## MoO2Br2* → MoOBr2* + O* on I-precovered, Si-terminated tetragonal MoSi2(112) (5.6 I/nm²), slab area 1.24 × 10⁻¹⁴ cm² per cell
rev-vdW-DF2 results
remark: this method missed its lab check on clean surfaces' barriers; the surface itself rearranges; the layer rearranges into a higher form than its reference, and a lower one may exist; the barrier may be too high, as the path starts above the reactants' lowest state; the search may have missed a lower arrangement of the layer
activation energy (Ea) relative to the adsorbed reactant state: 1.24 eV

## In-Ga-Zn oxide (amorphous, 1:4:1 metal atomic ratio), O atom (bonded to 3 Ga; 3.72 Å from the defect) at interstitial H (charge -1; as a hydroxyl; nearest metals Zn at 2.3 Å, Ga at 2.3 Å, In at 2.5 Å, Ga at 2.8 Å and Ga at 3.0 Å)
r2SCAN results
remark: not checked against measurements; a learned potential made the glass; metals trap two of the electrons, and in HSE06 such forms are almost never as stable as charge +1; without the cell's charged background, about 0.2 eV higher per unit of positive charge; with the core hole its sign may differ
O 1s binding energy shift without final-state effects, relative to the O average in the defect-free film: -0.18 eV
initial-state O 1s core-level binding energy shift relative to the same atom in the defect-free structure: 0.06 eV

## a-Al2O3 on (-201)-oriented β-Ga2O3, Al atom (bonded to 3 O at 1.75 to 1.77 Å and 1 H at 1.75 Å; bonded to the added H; 0.5 Å into the amorphous Al2O3 from the interface) at an O vacancy with added H (charge +1; 0.9 Å into the amorphous Al2O3 from the interface) in a stack
HSE06 ΔSCF results
remark: atoms' shifts narrowly missed their lab check; one small model of the interface; the glass has partly ordered; the frozen core made Al's shifts 12% off in test molecules
Al 2p binding energy shift with respect to the same atom without the defect: 0.70 eV

## In-Ga-Zn oxide (amorphous, 4:1:1 metal atomic ratio), O atom (bonded to 3 In and 1 Zn; 2.68 Å from the defect) at an O vacancy holding one H (charge -1; as H on metal; the missing O was bonded to 3 In; nearest metals In at 2.0 Å, In at 2.1 Å, In at 2.3 Å, In at 3.1 Å and In at 3.3 Å)
LAK on r2SCAN geometries results
remark: such values missed their lab check; a learned potential made the glass; metals trap two of the electrons, and in HSE06 such forms are almost never as stable as charge +1; includes a lasting rearrangement of the glass
¹⁷O C_Q: -1.92 MHz

## pre-reactive complex of the abstraction ScCl3 + GeH3 → ScCl2 + GeH3Cl in the gas phase, 2S+1 = 2
r2SCAN-D4//ωB97X-D3(BJ) results
remark: not checked against measurements
H − H(separated reactants) at 298 K: -50.3 kJ/mol

## Ag in place of one Si atom in the top plane of the Si/Ti-terminated C54-TiSi2(131) surface, axes a < b < c
RPBE on rescaled rev-vdW-DF2 geometries results
remark: the same calculation in rev-vdW-DF2 missed its lab check on pure metals
substitution energy E_sub (Ag on the Si site, elemental solid reference states): 0.88 eV
impurity segregation energy, E(this site) − E(same site type 4.6 Å deep): -1.39 eV

## Si on Ga's site with added H near the interface of Al2O3 on GaN(0001), at a depth of 6.1 Å in GaN, measured from interface 1 between its Ga face (0001) and Al2O3
HSE06 results
remark: one site in one model; the passivant doesn't stay bonded at the defect; not checked against measurements
energy of reaction for passivation, with the atomic chemical potential fixed by H2 molecules and EF at the centre of the GaN band gap (negative if energy is released): 1.13 eV

## IrAl in Pm-3m, randomly placed Si atoms on Al sites, 11.8 per 100 lattice sites, or 24% of the Al sites, atoms at rest, averaged over directions
r2SCAN + Kubo-Greenwood on PBEsol geometries results
remark: over 15% unsure, as the sampled cells differ; the extrapolation to zero broadening is over 20% unsure; may be somewhat high, as the method gives the perfect crystal a resistivity too; a cell changed shape, which a film might not allow
residual resistivity ρ0: 7.9 micro-ohm cm
ρ_res/c (c = defect concentration): 0.67 μΩ cm per % of sites

## reaction 2 Ni(PF3)4(g) + 3 Al(CH3)3(g) → Ni2Al3(s) + 8 PF3(g) + 9/2 C2H6(g)
RPBE//rev-vdW-DF2 results
remark: this method missed its lab check, putting depositions too far uphill
reaction energy from total electronic energies: -2.68 eV
free energy of reaction, ΔGr, at 200 °C and a partial pressure of 1 bar for each gas: -7.24 eV
free energy of reaction, ΔGr, at 300 °C and a partial pressure of 1 bar for each gas: -8.15 eV
free energy of reaction, ΔGr, at 400 °C and a partial pressure of 1 bar for each gas: -9.03 eV

## reaction SiH3CH3* → CH3* + SiH3* on Si-terminated PtSi(011) (axes b < a < c) precovered with 17.7 Pt per nm², slab area 1.58 × 10⁻¹⁴ cm² per cell
optB88-vdW//rev-vdW-DF2 results
remark: not checked against measurements; an adsorbed state may be short-lived; it may split as it lands; a bond is so stretched that an adsorbate may be little more than its pieces
reaction energy at infinite separation of the adsorbed species: -1.20 eV

## α-AlF3(01-12) with an added AlF3 monomer, ligand transfer F* + AlCl(CH3)2 → Cl* + AlF(CH3)2, which hands Cl to the added Al atom (originally bonded to 5 F; already with 1 Cl in place of as many F), periodic surface cell, 1.92 nm² in area
HSE06-D3(BJ)//r2SCAN+rVV10 results
remark: not checked against measurements
adsorption energy before reaction (negative if bound): -2.15 eV
energy change of reaction, separated reactants to products after desorption: 0.26 eV
reaction energy before product desorption, relative to the separated reactants: -2.42 eV
product desorption energy: 2.68 eV

## RuO(chd) adsorbed on Ru(10-15) precovered with 11.8 O per nm², 1.35 nm² cell, chd: 1,3-cyclohexadiene
rev-vdW-DF2 results
remark: this method missed its lab check on clean surfaces; the layer rearranges into a higher form than its reference, and a lower one may exist; an adsorbed state may be short-lived; the search may have missed a lower arrangement of the layer
formation energy taking Ru(s), CH4(g), H2O(g) and H2(g) as the reference states: 6.82 eV

## (110) surface of CuBr, top Cu atom (originally bonded to 3 Br) carrying 1 hfac (the surface has 1 Br fewer), periodic surface cell, 1.78 nm² in area
r2SCAN+rVV10 results
remark: a state may be metastable; the whole slab distorted, so it may not be the real surface
Cu Bader charge: 0.68 e
total Bader charge on the ligands: -0.93 e
outward shift of the Cu atom: 0.04 Å
bond length from the Cu atom to its nearest bonded surface atom: 2.39 Å
Nb(Cu–surface), remaining: 2

## zinc-blende GaAs in F-43m, Ga on As's site next to N on As's site, charge -1, Cs symmetry, local vibrational mode: the 3rd highest of 3
PBEsol at r2SCAN's lattice results
remark: the cell may be too small
harmonic wavenumber for a supercell of 64 lattice sites with single-k-point sampling: 422 1/cm

## α-cristobalite SiO2(101) with a single-silanol density of 4.9 nm⁻², band of the Si-O stretch of OH bonded to Si (mixed with the bend of OH bonded to Si; motion of the slab's own bonds; 5 modes per cell) at the reacting site before the step O-SiMe3* + MoO2Cl2 → O-MoO2Cl* + SiMe3Cl (earlier: SiMe3(NMe2) binds at O-H and loses NMe2 as HNMe2), computational cell 1.6 nm² in area
PBEsol results
remark: not checked against measurements; rough, from few k-points
infrared intensity per cell, sum of the two in-plane polarizations: 490 km/mol

## TiO2/HfO2 superlattice (anatase structure, (100) orientation), 2 then 1 cation planes, stress-free relaxation, s.g. C2/m, axes from the ideal anatase lattice
LDA results
remark: the same calculation in r2SCAN+rVV10 missed its lab check; functionals give different space groups
frequency of the soft mode polarized along a: 238 1/cm
frequency of the soft mode polarized along b: 56 1/cm
soft-mode wavenumber along c: 303 1/cm
Δε_soft/ε_ion along a: 0.70
soft-mode fraction of the ionic dielectric constant along b: 0.14
relative weight of the soft mode in the phonon part of the permittivity (E ∥ c): 0.65